First-principles data

According to RPBE on r²SCAN geometries, a recoiling As atom in AlAs (F-43m) (bonded to 4 Al, 144-atom cell at 0 K, kicked about 3° off [100], 52° from pointing at a bonded neighbour, on a line that passes 1.9 Å from the Al atom 4.3 Å ahead, one trajectory after a recoil of 13.1 eV) (remark: not checked against measurements) has an excess potential energy ΔE_pot over the pristine lattice at the trajectory's highest-energy snapshot of 10.58 eV.
According to PBEsol, the band of the O-H stretch of weakly hydrogen-bonded OH bonded to Hf and Si (one mode per cell) at the reacting site after the step O-HfCl3* + H → O-HfCl2* + HCl (earlier: HfCl4 binds at O-H and loses Cl as HCl) on α-cristobalite SiO2(101) with a single-silanol density of 4.9 nm⁻² (1.6 nm² cell) (remark: not checked against measurements; the product may have lower forms) has an integrated IR absorption intensity per cell, polarised along the surface normal of 1.7 km/mol.
At the r2SCAN level, an added Tl atom in a-Al2O3 (charge 0, mean over cells' lowest sites) (remark: this method missed its lab check; a learned potential made the glass; charge or spin leaves the guest in some cells) shows a distance from Tl to its nearest neighbor of 2.50 Å.
According to ωB97M-V//ωB97X-D3(BJ), the gas-phase reaction MoCp2 + Si(OH)(NH2)3 → MoH(OSi(NH2)3)Cp2 (second reactant: a molecular model of a silanol on nitride; surface modeled: silicon nitride) (remark: not checked against measurements) has an activation enthalpy at 298 K relative to the separated reactants on the singlet surface of 41.1 kJ/mol.
According to r²SCAN+rVV10//rev-vdW-DF2, the reaction Ru(MeCp)2* → Ru(cyclo[C(CH2)CHCHCHCH])(MeCp)* + H* on Ru(0001) precovered with 7.5 O per nm² (1.59 nm² cell) (remark: the same calculation in rev-vdW-DF2 missed its lab check on clean surfaces' barriers; the barrier may be too high, as the path starts above the reactants' lowest state; any barrier to entering the layer is left out) has an energy of the activated complex relative to the reactant in the gas phase of -0.84 eV.
According to r2SCAN, an O atom (neighbours In at 2.08 Å (which has 5 O), In at 2.12 Å (6 O), In at 2.15 Å (6 O), In at 2.18 Å (6 O)) in a-In–Ga–Zn–O with cation ratio In:Ga:Zn = 3:2:1 (defect-free, quenched sample 8) (remark: not checked against measurements; a learned potential made the glass) has an initial-state oxygen 1s core-electron binding energy minus its mean value in the film without defects of -0.08 eV.
At the r²SCAN+rVV10//rev-vdW-DF2 level, the reaction Ru(Cp)* → Ru(cyclo[CCHCHCHCH])* + H* on Al/Ru-terminated RuAl(110) (remark: the same calculation in rev-vdW-DF2 missed its lab check; the slab's lower magnetic state isn't used) shows an activation barrier relative to the adsorbed reactant of 0.97 eV.
According to r²SCAN-D4/SMD//B3LYP-D4 with no outer waters and a literature proton hydration energy, the aqueous-phase conversion of [Mg(C6H5O2)(H2O)4]⁺ to [Mg(C6H4O2)(H2O)4] with release of H⁺ (ligand, in any protonation state: catecholate) (remark: the same calculation in ωB97M-V/SMD missed its lab check; the method's mean absolute error on like measurements is 4.0 log units) has a −log Ka at 25 °C of 8.4.
At the PBEsol level, the band of the Hf-O stretch of OH bonded to three Hf (mixed with the symmetric Hf-O stretch of OH bonded to two Hf; the higher in wavenumber of 2 such; one mode per cell) at the reacting site before the step O-H* + O-HfCl3* → (O)2HfCl2* + HCl (earlier: HfCl4 binds at O-H and loses Cl as HCl; one surface proton had also moved) on hydroxyl-covered monoclinic HfO2(001) with 7.6 bridged OH groups per nm² (1.1 nm² cell) (remark: not checked against measurements; less sure, as it couples to atoms that were held) shows an integrated IR absorption intensity per cell, polarised along the surface normal of 0.0 km/mol.
At the rev-vdW-DF2 level, the reaction Al(N(CH3)2)2(dmap)* → Al(N(CH3)2)(dmap)* + N(CH3)2* on Al/Cu-terminated η2-CuAl(001) (axes b < c < a) (dmap: 1-dimethylamino-2-propoxide) (remark: this method missed its lab check) shows an activation barrier relative to the adsorbed reactant of 1.30 eV and an energy of the activated complex relative to the reactant in the gas phase of -2.03 eV.
At the r²SCAN+rVV10//rev-vdW-DF2 level, the surface reaction SiH3I_ads → SiH3_ads + I_ads on NiSi(010) terminated by both Ni and Si atoms (axis convention b < a < c) (remark: not checked against measurements; a pose with a barely broken bond is lower) shows a ΔrE for separately adsorbed species of -0.69 eV.
At the r2SCAN level, Bi at the Σ7 (321)[-111] symmetric tilt grain boundary in fcc Cu (one solute atom per 0.96 nm²) (remark: only its sign was checked against measurements) shows a Rice-Wang strengthening energy per solute atom (positive = strengthening, negative = embrittling), solute in its most stable site on either fracture surface of -2.03 eV and a W_sep(segregated) − W_sep(clean), solute at the lowest-energy site on either fracture surface of -0.34 J m⁻².
According to HSE06 ΔSCF, an O atom (bonded to 1 Si at 1.61 Å, 1 Zr at 2.16 Å and 1 Hf at 2.60 Å; 3.0 Å from the defect's centre; 0.3 Å into the amorphous SiO2 from the interface) at an O vacancy with added Cl (charge -1; 0.6 Å into the orthorhombic Hf0.5Zr0.5O2 from the interface) in a stack of layer of (100)-oriented o-Hf0.5Zr0.5O2 with an amorphous SiO2 underlayer (remark: atoms' shifts narrowly missed their lab check; one small model of the interface; the alloy is an ordered stand-in; includes this model's interface dipole) has an O 1s core-level shift vs. the average line in pristine orthorhombic Hf0.5Zr0.5O2 of 0.17 eV.
According to ωB97X-D3(BJ), the gas-phase ligand exchange Hf(N(CH3)2)4 + AlI3 → Hf(N(CH3)2)3I + Al(N(CH3)2)I2 has a bond length r(Hf–N) (reactant 1, reacting bond) of 2.05 Å, a Hf-N Mayer BO (reacting bond, reactant 1) of 1.04, a Hirshfeld charge of Hf in the first reactant of 0.70 e, a bond distance d(Al–I) (reactant 2, reacting bond) of 2.43 Å, a Mayer's bond order for the reacting aluminum-iodine bond in the second-listed reactant of 1.29 and an aluminum partial charge in reactant 2 (Hirshfeld scheme) of 0.35 e.
According to detailed balance with unit sticking on r²SCAN+rVV10//rev-vdW-DF2, AlF3 at Al-terminated ZrAl3(110) (D0₂₃ phase) (remark: the same calculation in rev-vdW-DF2 missed its lab check on binding energies) has a log₁₀ of the desorption rate coefficient in s⁻¹ at 200 °C of -9.8, a log₁₀ of the desorption rate coefficient in s⁻¹ at 300 °C of -5.2 and a log₁₀ of the desorption rate coefficient in s⁻¹ at 400 °C of -2.0.
At the r²SCAN on r²SCAN+rVV10 geometries level, 2H-MoSe2 (P63/mmc) with Re on 4.17% of the Mo sites (6.7×10²⁰ cm⁻³) (bulk layered crystal, periodic array of neutral dopants, at the undoped r2SCAN+rVV10 lattice, no spin-orbit coupling) (remark: not checked against measurements) shows an EF − EC (rigid-band approximation, undoped host at the same electron concentration) of 0.132 eV and an electronic density of states at EF from the undoped band structure, rigidly filled with the same number of conduction electrons of 8.1e+21 per eV per cm³.
At the G0W0@ωB97X-D3(BJ)//ωB97X-D3(BJ) level, gaseous SF2Cl (name: chlorodifluorosulfur) (remark: not checked against measurements) shows a binding energy of the occupied level numbered 1 from the HOMO, degenerate sets counted once of 10.4 eV, a binding energy of the occupied level numbered 2 from the HOMO, degenerate sets counted once of 11.8 eV, a binding energy of the occupied level numbered 3 from the HOMO, degenerate sets counted once of 12.1 eV, a binding energy of the occupied level numbered 4 from the HOMO, degenerate sets counted once of 12.2 eV, a binding energy of the occupied level numbered 5 from the HOMO, degenerate sets counted once of 12.4 eV and a binding energy of the occupied level numbered 6 from the HOMO, degenerate sets counted once of 13.3 eV.
According to r2SCAN, the N–In complex (NO–InSn) in rutile SnO2 (charge +3, C1 symmetry, local vibrational mode: the 2nd highest of 2 found about its light atoms, an asymmetric O-N-O stretch) (remark: its lab check passed, but had no case like this) has a harmonic vibrational frequency of 861 cm⁻¹, a harmonic vibrational frequency with the defect's ¹⁴N replaced by ¹⁵N of 846 cm⁻¹ and a harmonic vibrational frequency with ¹⁸O substituted for ¹⁶O at an O site 1.38 Å from the defect N atom of 851 cm⁻¹.
According to r²SCAN + harmonic transition-state theory, a Si dangling bond back-bonded to three C atoms near the SiO2/4H-SiC(11-20) interface (0.8 Å into the 4H-SiC from interface 1, total charge 0, reaction: Si-H + H′2 → Si-H′ + HH′) (remark: one path at one site in one model; an end point may not be fully relaxed; only H's modes are counted; no tunnelling; the same calculation in HSE06 missed its lab check) has a factor by which the forward reaction is faster with hydrogen than with deuterium at 125 °C of 1.8 and a factor by which the forward reaction is faster with hydrogen than with deuterium at 400 °C of 1.9.
According to G0W0@ωB97X-D3(BJ)//ωB97X-D3(BJ), gaseous NbCl5(NHMe2) (name: pentachloro(dimethylamine)niobium) (remark: not checked against measurements) has a binding energy of the occupied level numbered 13 from the HOMO, degenerate sets counted once of 16.3 eV, a binding energy of the occupied level numbered 14 from the HOMO, degenerate sets counted once of 17.0 eV, a binding energy of the occupied level numbered 15 from the HOMO, degenerate sets counted once of 18.0 eV, a binding energy of the occupied level numbered 16 from the HOMO, degenerate sets counted once of 22.2 eV, a binding energy of the occupied level numbered 17 from the HOMO, degenerate sets counted once of 23.9 eV and a binding energy of the occupied level numbered 18 from the HOMO, degenerate sets counted once of 24.5 eV.
At the rev-vdW-DF2//r²SCAN+rVV10 level, the reaction Zn(CH3)2(g) → ZnCH3* + CH3* (dissociative adsorption) at two atoms of one trimer (bare As and bare As) on clean InAs(111)B-2×2 (1.92 nm² cell) (remark: not checked against measurements) shows an energy of adsorption before reaction, with negative values for bound states of -0.38 eV.
According to r2SCAN, an H-decorated N dangling bond with two Si neighbours near the interface of Si3N4 on the polar surfaces of Al0.25Ga0.75N (2.8 Å into the amorphous Si3N4 from interface 1, the metal face, (0001), of Al0.25Ga0.75N against Si3N4) (remark: one site in one model; shallow levels aren't counted; a lower structure may be missing; the carrier is trapped on other atoms nearby) has an equilibrium charge state with EF = E_VBM of Al0.25Ga0.75N of 1 e and a thermodynamically stable charge state at EF = E_CBM in Al0.25Ga0.75N of 0.00 e.
According to PBEsol ΔSCF on r²SCAN+rVV10 geometries, a surface Ge atom (bonded to H and 2 Ge, and to F of the adsorbate; 1.4 Å below the adsorbate-free surface's top heavy atom) beside reacted XeF2 (split into Xe (with no bond to the surface), F (on Ge) and F (on Si)) on Si0.5Ge0.5(100) slab with one Si-bound OH and one Ge-bound H per dimer, alternating between the two sides of the row (coverage 0.82 per nm²) (remark: its lab check passed, but had no case like this; one random arrangement of the alloy; a 3p hole stands in for the 3d one; other products may be lower) has an EB(Ge 3d5/2) (adsorbate-free surface E_vac = 0, calibrated to one experimental line) of 34.42 eV and a XPS chemical shift of Ge 3d5/2 from the substrate component of 1.05 eV.
According to r2SCAN, Zn-Zr co-doped h-BN-like Al0.75Sc0.25N (4.17% Zn, 4.17% Zr of cation sites), constrained to be planar (stress-free, one quasi-random Al32Sc12Zr2Zn2N48 cell) (remark: not checked against measurements) has an E − Ewz of 106.8 meV per formula unit.